Computed values

| crystal | symmetry | system | theory | remark | result |
|---|---|---|---|---|---|
| V4IrAu | #123 | - | PET-OMat-S (machine-learned potential) | - | G_VRH 33.63 GPa; Hill-averaged Young's modulus 95.23 GPa; stiffness matrix element C11 215.3 GPa; stiffness matrix element C12 204.7 GPa; stiffness matrix element C13 159.6 GPa; stiffness matrix element C33 221.4 GPa |
| Ca2LaTaO6 | #148 | +1.6% biaxial strain in the (0001) plane, other dimensions held | r2SCAN meta-GGA | - | energy relative to the unstrained structure 8.001 meV per atom; avg. in-plane stress (+ = tension) 5.306 GPa |
| Li2NaTa3O9 | P-3m1 | - | DFT (PBEsol) | without LO-TO splitting | highest phonon wavenumber at q = 0 (without LO–TO splitting) 992 cm^-1 |
| Na2CdGeSeS3 | #8 | - | r2SCAN meta-GGA | - | CBM effective mass 0.51 m_e |